We ran MS0 on Hf2N2Se (space group P6_3/mmc, No. 194) (-1.6% biaxial strain in the (0001) plane) and found that its harmonic average of the effective mass of holes over crystal directions is 0.391 m_0, its strain energy E_s is 9.607 meV/atom and its average in-plane normal stress (+ tensile, − compressive) is -6.263 GPa.

When SrClI (space group C2/m, No. 12) (on the lattice of CaClI) is calculated with vdW-DF2 (remark: doubtful), the harmonic average of the effective mass of holes over crystal directions is 1.100 m_0.

When SnPbGe4Si10 (space group Amm2, No. 38) (+1.5% biaxial strain in the (010) plane, other dimensions held) is calculated with r2SCAN, the harmonic average of the effective mass of holes over crystal directions is 0.148 m_0, the strain energy E_s is 5.956 meV/atom and the average in-plane normal stress (+ tensile, − compressive) is 2.831 GPa.

We ran r2SCAN on Sc2AlGaN4 (space group Pm, No. 6) (at 20 GPa) and found that its harmonic average of the effective mass of holes over crystal directions is 0.445 m_0.

When Rb2Li2ZrTe4 (space group C222, No. 21) is calculated with PBEsol, the harmonic average of the effective mass of holes over crystal directions is 0.619 m_0, the Hill shear modulus is 8.12 GPa, the polycrystalline Young's modulus (Hill) is 20.50 GPa, the Poisson's ratio ν_H in the Hill approximation is 0.262 and the polycrystalline P-wave velocity is 2.450 km s⁻¹.

We ran PBEsol on CsCaBiBr6 (space group P-31c, No. 163) and found that its harmonic average of the effective mass of holes over crystal directions is 7.934 m_0 and its E − E(P312 ordering) is -0.062 meV/atom.

We ran SCAN on chalcopyrite MgGeP2 (+3% biaxial strain in the (001) plane) and found that its harmonic average of the effective mass of holes over crystal directions is 0.287 m_0, its strain energy E_s is 9.592 meV/atom and its average in-plane normal stress (+ tensile, − compressive) is 2.323 GPa.

We ran vdW-DF-cx on Sr2MgH6 (space group P-3m1) (+1% uniaxial strain along [11-20]) (remark: doubtful) and found that its harmonic average of the effective mass of holes over crystal directions is 0.504 m_0.

When Ga4AlAs5 (space group I-4, No. 82) is calculated with LDA, the harmonic average of the effective mass of holes over crystal directions is 0.113 m_0, the Hill shear modulus is 45.24 GPa, the polycrystalline Young's modulus (Hill) is 112.7 GPa, the Poisson's ratio ν_H in the Hill approximation is 0.245 and the theoretical Vickers hardness (H_v, empirical model) is 6.832 GPa.

When n-butane (C4H10) (-3.6% biaxial strain in the (001) plane, other dimensions held) is calculated with MGGAC (remark: doubtful), the harmonic average of the effective mass of holes over crystal directions is 3.181 m_0.

When Ag4CuCl5 (space group R3m, No. 160) is calculated with GFN1-xTB (tight binding), the harmonic average of the effective mass of holes over crystal directions is 6.197 m_0.

We ran r2SCAN on MnNiS2O8 (space group P-3m1, No. 164) (remark: doubtful) and found that its harmonic average of the effective mass of holes over crystal directions is 3.346 m_0.

We ran rev-vdW-DF2 on SeOF2 (space group Pca2_1, No. 29) and found that its harmonic average of the effective mass of holes over crystal directions is 1.500 m_0.

We ran PBEsol on Cs2Na2HfS4 (space group C222, No. 21) and found that its harmonic average of the effective mass of holes over crystal directions is 1.701 m_0.

We ran r2SCAN on BaRuO4 (space group I4_1/a, No. 88) (remark: not the ground state) and found that its harmonic average of the effective mass of holes over crystal directions is 3.362 m_0 and its maximum local spin moment is 1.108 μB.

When Li5NI2 (space group Immm) (on the lattice of Li5NBr2) is calculated with PBEsol (remark: doubtful), the harmonic average of the effective mass of holes over crystal directions is 2.311 m_0.

When Hf3Si3N8 (space group R3, No. 146) (+1.5% biaxial strain in the (0001) plane) is calculated with AM05, the harmonic average of the effective mass of holes over crystal directions is 1.770 m_0.

When C5H16N2O10P2 (space group P-1, No. 2) (at 0.5 GPa) is calculated with optPBE-vdW (remark: doubtful), the harmonic average of the effective mass of holes over crystal directions is 8.257 m_0.

When CsRbO2 (space group C2/c, No. 15) is calculated with PBEsol, the harmonic average of the effective mass of holes over crystal directions is 4.254 m_0.

As measured, unstrained ZnSe (zincblende, F-43m) has a hole mass of 0.6 m_e. When 2H-ZnSe (+1.5% uniaxial strain along [11-20]) is calculated with PBEsol, the harmonic average of the effective mass of holes over crystal directions is 0.268 m_0, the strain energy E_s is 1.185 meV/atom and the uniaxial stress (tension positive) is 1.127 GPa.

We ran rev-vdW-DF2 on PNO2F6 (space group C2/m, No. 12) (-1% biaxial strain in the (001) plane) (remark: doubtful) and found that its harmonic average of the effective mass of holes over crystal directions is 8.972 m_0.

When FeSeSN3Cl2 (space group P-1) is calculated with r²SCAN+rVV10 (remark: doubtful), the harmonic average of the effective mass of holes over crystal directions is 2.752 m_0.

When PbS (Fm-3m) is measured, the hole mass is 0.1 m_e (approximate). We ran mBEEF on PbS (space group Cmcm, No. 63) and found that its harmonic average of the effective mass of holes over crystal directions is 0.230 m_0.

We ran r2SCAN on MgZn2HgSe4 (space group Ama2, No. 40) and found that its harmonic average of the effective mass of holes over crystal directions is 0.276 m_0 and its E − E(I-4 ordering) is 3.545 meV/atom.